Ac3Cu2GaO9 (P-3m1) | HSE06 | computed smallest direct gap 1.69 eV | computed band-gap energy (incl. SOC) 1.63 eV
BaRuSn3 (I4mm) | r²SCAN | position of the reflectivity dip 440 nm | dip reflectance 41 %
K4TlPu3Se8 (R-3m) | r2SCAN+rVV10 | Vzz(Tl) 1.63 ×10²¹ V/m² | EFG asymmetry parameter η at the Tl site 0.00
Ti4Mn3Co (P4/mmm) | r²SCAN | formation energy -0.20 eV per atom
Y4PdGe8 (Pmm2) | r²SCAN | Y 4d partial density of states at the Fermi level per eV per Y atom 0.40 | Pd 4d partial density of states at the Fermi level per eV per Pd atom 0.19 | Ge 4s partial density of states at the Fermi level per eV per Ge atom 0.022 | Ge 4p partial density of states at the Fermi level per eV per Ge atom 0.27
YInF6 (Fm-3m) | r²SCAN | K0 86 GPa
C12H14N10O (P-1) | r2SCAN+rVV10 | formation energy -0.18 eV per atom
Zr2Co3Si4 (Cmce) | r²SCAN | atomic volume 13.3 Å³ per atom
Pd2ZrAl (P63/mmc) | r²SCAN | mean Bader basin volume V_Bader of Pd 22.8 Å3 | mean Bader basin volume V_Bader of Zr 14.1 Å3 | mean Bader basin volume V_Bader of Al 8.6 Å3
CsAgI2 (I4/mcm) | r2SCAN+rVV10 | formation energy -1.04 eV per atom
TlMgGaF6 (Imma) | r²SCAN | computed smallest direct gap 5.92 eV | computed band-gap energy (incl. SOC) 5.55 eV
RhIrPt (I4mm) | r²SCAN | volume-specific absorption cross-section σ_abs/V of a small sphere in H₂O (400–700 nm) 7.3 μm²/μm³ | volume-specific absorption cross-section σ_abs/V of a small sphere in H₂O (700–1350 nm) 1.6 μm²/μm³